Calculated properties

At the HSE06 on r²SCAN geometries (VASP) level, As_Sb at the ISF on the (111) plane in cubic aluminum antimonide in F-43m (0 charge state, referenced to the corresponding site in the bulk) (remark: not checked against measurements) shows a site energy E_site in hexagonal (ABA) stacking at a distance of 0.5 Å from the central plane of the fault in the anion-face direction of 0.015 eV, a site energy ΔE in a hexagonal (h) stacking environment, 3.1 Å from the centre of the planar defect towards the cation-terminated face of 0.011 eV and a site energy at 4.0 Å from the fault center toward the anion face (cubic stacking) of 0.005 eV.
According to HSE06 + one-dimensional multiphonon theory, nitrogen on the aluminum site in w-aluminum nitride (total spin moment of 1 μB in the +3 charge state and 0 μB in the +2 charge state, with a metastable structure in the +2 charge state) (remark: the repulsion is overstated; such values missed their lab check badly, and real capture can be far faster) has a σ_p(T = 300 K) for direct multiphonon capture of a hole at a defect of charge +2 of 5.3e-21 cm², a σ_p(T = 150 K) for direct multiphonon capture of a hole at a defect of charge +2 of 1.3e-22 cm², a σ_p(T = 450 K) for direct multiphonon capture of a hole at a defect of charge +2 of 3e-20 cm², a direct multiphonon rate coefficient for hole capture at T = 300 K into the defect with initial charge q = +2 of 4.9e-14 cm³/s and an apparent activation energy E_σ for hole capture at charge +2, from the cross-section near 300 K of 0.12 eV.
According to transition-state theory on r²SCAN+rVV10, the reaction CH3S* → CH3* + S* at a full inhibitor layer of methanethiol (bound by MeSH → CH3S* + ½ H2; 6.1 per nm²) on clean Cu(111) surface (1.48 nm² supercell) (remark: this method missed its lab check on layers' densities and losses; other bonds change too; the product can fall back, so it assumes a further step that takes 1 s; the products may lie far above their lowest places) has a log10(net TOF / s⁻¹) at 150 °C, without competing reactions of -4.9, a log10(net TOF / s⁻¹) at 250 °C, without competing reactions of -4.0, a log10(net TOF / s⁻¹) at 350 °C, without competing reactions of -3.3 and a log10(net TOF / s⁻¹) at 450 °C, without competing reactions of -2.9.
At the r²SCAN+rVV10 level, (001)-oriented polar orthorhombic Hf0.5Zr0.5O2 (space group Pca2_1) between short-circuited (110)-oriented molybdenum electrodes (8 cation layers, chemically ordered alloy, body-centered cubic Mo strained into lattice match with the film, sharp-interface monodomain model, P relative to Fm-3m fluorite, top-interface F excess of 1/2 per terminating cation, polarized from top to bottom) (remark: not checked against measurements) shows a change in the top electron barrier on going from the stoichiometric to the off-stoichiometric interface of -0.22 eV.
According to PBE0-D3(BJ) on r²SCAN+rVV10 geometries, the reaction Si-H + HF → Si-F + H2 of one molecule with one Si-H bond in hydrogenated a-Si containing 10 atomic percent hydrogen (represented by H12Si108) (cleaving one typical 1.5 Å bond, attacked Si center with r_Si–H = 1.50 Å and r_Si–Si = 2.35/2.36/2.36 Å, leaving H coordinated by 1 Si) (remark: the same calculation in r2SCAN+rVV10 missed its lab check on reaction energies; a learned potential made the glass; some cells of the glass have a lower form) has a reaction energy (relative to the gas-phase molecule and pristine glass, by-product in the gas phase, negative if exothermic) of -0.77 eV.
According to ωB97X-D3(BJ), gaseous TaH2F2 (name: difluorodihydridotantalum) has a zero-point energy of 0.442 eV, a harmonic frequency of the softest vibrational mode of 130 cm-1 and a highest harmonic frequency of 1960 cm-1.
According to r²SCAN + T-matrix and Boltzmann transport, Zr on C's site in 4H-SiC in P63mc (4H polytype, quasi-cubic (k) C site, charge +2, Zr relaxed off the site, no free-carrier scattering, 1e20 defects/cm³) (remark: this method missed its lab check on dopants that give free carriers) has a mean phonon-defect scattering rate at 2 THz (mass perturbation only) of 0.69 ns⁻¹, a mean phonon-defect scattering rate at 3 THz (mass perturbation only) of 4.8 ns⁻¹, a mean phonon-defect scattering rate at 4 THz (mass perturbation only) of 26 ns⁻¹, a mean phonon-defect scattering rate at 6 THz (mass perturbation only) of 350 ns⁻¹, a mean phonon-defect scattering rate at 8 THz (mass perturbation only) of 98 ns⁻¹ and a mean phonon-defect scattering rate at 12 THz (mass perturbation only) of 71 ns⁻¹.
At the HSE06 (partly with r²SCAN force constants) + T-matrix and Boltzmann transport level, indium-site vanadium in rhombohedral indium gallium zinc oxide in R3m (ordered cell, defect charge +2, defect density 1e20 cm⁻³, scattering by free carriers not included) (remark: the same calculation in r2SCAN missed its lab check on dopants that give free carriers; the change in the bonds probably reaches beyond the atoms calculated; the real, disordered material conducts heat much less well) shows a mean phonon-defect scattering rate at 0.5 THz (mass perturbation only) of 0.0044 ns⁻¹, a mean phonon-defect scattering rate at 1 THz (mass perturbation only) of 0.066 ns⁻¹, a mean phonon-defect scattering rate at 1.5 THz (mass perturbation only) of 0.34 ns⁻¹, a mean phonon-defect scattering rate at 2 THz (mass perturbation only) of 0.89 ns⁻¹, a mean phonon-defect scattering rate at 3 THz (mass perturbation only) of 11 ns⁻¹ and a mean phonon-defect scattering rate at 4 THz (mass perturbation only) of 15 ns⁻¹.